Calculated properties

Q: What does ωB97X-D3(BJ) give for gaseous SeCl(NHMe)⁺ (doublet, cation of: chloro(methylamido)selenium)?
A: The Se–Cl separation is 2.084 Å, the Se–N separation is 1.761 Å and the bond angle ∠(Cl–Se–N) is 100 deg.

Task: estimate the optB88-vdW//rev-vdW-DF2 result for the surface step cyclo[CH(SiCl)CHCHCHCH]* → cyclo[CH(Si)CHCHCHCH]* + Cl* on the Ni-terminated δ-Ni2Si(100) surface, axes b < a < c (remark: not checked against measurements).
Answer: reaction energy E_rxn, non-interacting separate adsorbates -0.29 eV

Task: estimate the r²SCAN result for a Ga atom (bonded to 4 O; 2.80 Å from the defect) at interstitial H (charge +1; as a hydroxyl; nearest metals In at 2.7 Å, Ga at 2.7 Å, In at 2.7 Å, Ga at 2.8 Å and In at 2.9 Å) in amorphous In-Ga oxide (In:Ga = 1:1) (remark: not checked against measurements; a learned potential made the glass; includes a lasting rearrangement of the glass; without the cell's charged background, about 0.2 eV higher per unit of positive charge; with the core hole its sign may differ).
Answer: initial-state Ga 1s core-level shift (CLS) from the mean Ga binding energy in the defect-free film 0.35 eV and initial-state gallium 1s core-electron binding energy minus that of the same atom without the defect 0.15 eV

Q: What does r²SCAN give for a Ga atom (neighbours O at 1.88, 1.89, 2.08 and 2.22 Å; H at 1.54 Å; nearest metal Zn at 2.90 Å; 1.54 Å from the defect) at interstitial H (charge -1; as H on metal; nearest metals Ga at 1.5 Å, Zn at 2.3 Å, Ga at 2.5 Å, Ga at 2.9 Å and Zn at 3.0 Å) in amorphous form of InGaZnO4 (remark: not checked against measurements; a learned potential made the glass; the structure isn't a minimum in HSE06; usually not the lowest form at this charge; without the cell's charged background, about 0.2 eV higher per unit of positive charge; with the core hole its sign may differ)?
A: The initial-state Ga 1s core-level shift (CLS) from the mean Ga binding energy in the defect-free film is -0.04 eV and the initial-state gallium 1s core-electron binding energy minus that of the same atom without the defect is -0.04 eV.

Q: What does harmonic transition-state theory on optB88-vdW//rev-vdW-DF2 give for *Ti(NH3)I2 → *Ti(NH2)I2 + *H on the N/Ti-terminated TiN(100) facet (remark: the same calculation in rev-vdW-DF2 missed its lab check on barriers)?
A: The log10 of the rate constant of the forward reaction in s⁻¹ at 200 °C is 7.1, the log10 of the rate constant of the forward reaction in s⁻¹ at 300 °C is 7.9, the log10 of the rate constant of the forward reaction in s⁻¹ at 400 °C is 8.5 and the base-10 logarithm of the per-site reverse rate constant in s⁻¹ at 300 °C and unit coverages is 2.5.

Q: What does r²SCAN give for Mg impurity at the Σ9 (114)[1-10] symmetric tilt grain boundary in body-centered cubic Mo (1 solute atom per 0.84 nm²) (remark: not checked against measurements)?
A: The segregation energy to the free surface, referenced to a substitutional solute in bulk Mo, without solute migration to another surface site after cleavage (negative favours segregation) is -1.88 eV.

Q: What does HSE06 on r2SCAN+rVV10 geometries give for layered hexagonal (held flat) AlN with Er on 33.3% of the cation sites (stress-free, one quasi-random Al32Er16N48 cell) (remark: this method missed its lab check; 4f levels left out)?
A: The computed VBM–CBM gap (counting any defect levels) is 2.53 eV.

Task: estimate the rev-vdW-DF2 on r2SCAN+rVV10 geometries result for the reaction Si-O + H2O → Si-OH + H-O of one molecule with one Si-O bond in borosilicate glass with an atomic ratio B:Si = 4:15 (modeled as Si30B8O72) (single typical site: bond length 1.63 Å, Si under attack with 4 O neighbors, departing O with 2 Si neighbors and a bond angle of 140°) (remark: barely checked against measurements; the glass is a bond-switching model; probably about 0.2 eV too low, to judge by coupled cluster on molecules).
Answer: transition-state energy relative to the gas-phase molecule and pristine glass 1.27 eV and transition-state energy above the molecule's lowest state beside the bond 1.68 eV

Q: What does rev-vdW-DF2 give for O replacing one S atom in isolated 1L puckered GeS (remark: such values missed their lab check)?
A: The acceptor ionization energy (0/1-) is 2.05 eV, the acceptor level (0/1-) below Ec is -0.39 eV and the (0/-1) charge transition level relative to the vacuum level is -3.11 eV.

Task: estimate the PBEsol + Boltzmann transport with a constant relaxation time result for Sc2Au2Sn [P4/mbm] (r2SCAN structure) (remark: the same calculation in r2SCAN missed its lab check on Hall coefficients for a constant mean free path; so anisotropic that a polycrystal's value can lie far from the mean).
Answer: low-field ordinary Hall constant at 295 K for a field applied along the a direction (positive if hole-like) -1.17 ×10⁻¹⁰ m³/C, weak-field ordinary Hall constant at 295 K for a c-axis field (positive if hole-like) 2.43 ×10⁻¹⁰ m³/C and direction-averaged initial slope dρ_H/dB of the ordinary Hall resistivity at 295 K (negative if electron-like) 0.032 ×10⁻¹⁰ m³/C

Q: What does HSE06 give for m-Hf0.5Zr0.5O2 (space group P21/c) with substitutional Gd at 3.12% and Ga at 3.12% of cation sites plus charge-compensating vacancies at 1.56% of O sites (zero pressure, one Hf15Zr15GdGaO63 SQS)?
A: The mean static k value at fixed strain is 18.2, the ε_min^S (static, smallest principal value) is 16.0, the second-largest principal static permittivity at constant strain is 18.7 and the greatest principal value of the static relative permittivity tensor at zero strain change is 20.0.

Task: estimate the rev-vdW-DF2//r2SCAN+rVV10 result for the reaction Hf(OtBu)4 → C16H35HfO4* + H* (by C-H scission; Hf(OtBu)4 = tetrakis(tert-butoxo)hafnium) at a full inhibitor layer of pyridine (bound by pyridine → C5H4N* + ½ H2; 4.7 per nm²) on bare Cu(111) (1.48 nm² cell) (remark: not checked against measurements; a higher saddle may lie on the way; the inhibitors move aside, over an unknown barrier).
Answer: saddle-point energy relative to the isolated reactants 2.71 eV, activation barrier relative to the adsorbed state 3.44 eV and ETS(inhibited) − ETS(uninhibited), each at its best site 2.25 eV